DFT results

Task: estimate the HSE06 hybrid DFT result for Mn4FeRu3Ni4Sn4 (P-43m).
Answer: net moment 1.3 μB per atom